Simulation summary

| Crystal | System | Functional | Remark | Shortest N-Ta bond length between adsorbate and surface [angstrom] | Shortest Hf-N bond length between adsorbate and surface [angstrom] | Largest Δd(Hf-N) on adsorption [angstrom] | Largest Δd(C-N) on adsorption [angstrom] | Largest Δd(C-H) on adsorption [angstrom] |
|---|---|---|---|---|---|---|---|---|
| Hf(NEtMe)4 adsorbed on bare cubic TaN(100), distorted | not dissociated, surface concentration 0.65E14 cm-2 | r²SCAN+rVV10 | the thin slab distorts; the surface is metastable, as it has a lower form | 2.32 | 2.08 | 0.248 | 0.038 | -0.016 |